Computed values

formula & symmetry & case & method & density of electronic states g(E) within roughly 0.4 eV on either side of the Fermi level [states/eV per atom] & total energy with respect to the ferromagnetically initialised solution [meV per Fe atom] \\
\hline
ordered Fe$_3$Al$_{0.75}$Ga$_{0.25}$ & #44 & ISPIN = 1 & DFT-PBEsol & 1.984 & 241.8 \\